B1 strontium telluride was studied in GLLB-SC, where its directional harmonic mean hole mass ⟨1/m$_{h}$*⟩⁻¹ equals 0.415 m_e.